First-principles data

We ran r²SCAN+rVV10 on HgCuH₂F₈ (P-1, triclinic) and found that its calculated energy band gap is 0.0 eV.
When CuK₄Ge₂O₇ (P-1, triclinic) is calculated with HSE, the calculated energy band gap is 4.0 eV.